First-principles data

formula & case & method & remark & result \\
\hline
H loss from SiHCl$_3$* to give SiCl$_3$* and H* on the Si-terminated (112) facet of tetragonal-phase MoSi$_2$ already carrying 16.9 F adatoms per nm² & 1.24 nm² cell & r2SCAN+rVV10//rev-vdW-DF2 & the same calculation in rev-vdW-DF2 missed its lab check on clean surfaces' barriers; the surface itself rearranges; the layer has a lower arrangement that the search missed; the layer rearranges into a higher form than its reference, and a lower one may exist; may include a further rebuilding of the surface; further bonds break past the saddle & activation barrier from the adsorbed reactant 3.71 eV \\
reaction Ru(dmbd)(CO)3* → Ru(dmbd)(CO)2* + CO* on Ru(10-15) precovered with 11.8 H per nm² & 1.69 nm² cell, dmbd: 2,3-dimethylbutadiene & optB88-vdW//rev-vdW-DF2 & the same calculation in rev-vdW-DF2 missed its lab check on clean surfaces' barriers; an adsorbed state may be short-lived; it may split as it lands & activation barrier from the adsorbed reactant 0.15 eV \\
the reaction Rh(C2H4)2(Cp)* → Rh(cyclo[CCHCHCHCH])(C2H4)2* + H* on Rh(100) & - & optB88-vdW//rev-vdW-DF2 & the same calculation in rev-vdW-DF2 missed its lab check; an adsorbate's ring lies on the surface, and has nearly left its metal; the barrier may be far too high, as the path may not begin at the reactant's lowest pose & activation barrier from the adsorbed reactant 0.54 eV \\
elementary step Ir(C$_2$H$_4$)$_2$* + * → Ir(C$_2$H$_4$)* + C$_2$H$_4$* on Ir(100) & - & RPBE//rev-vdW-DF2 & a bond is so stretched that an adsorbate may be little more than its pieces & activation barrier from the adsorbed reactant 0.20 eV \\
decomposition of surface-bound CH$_3$CH$_2$OH to surface-bound CH$_2$CH$_2$OH and H on Mo(110) with 3.6 coadsorbed PF$_3$ per nm² & 1.12 nm² cell & RPBE//rev-vdW-DF2 & - & activation barrier from the adsorbed reactant 1.16 eV; reverse activation barrier from the separately adsorbed products 1.31 eV; energy of the transition state less that on the clean surface, both relative to the gas -0.09 eV \\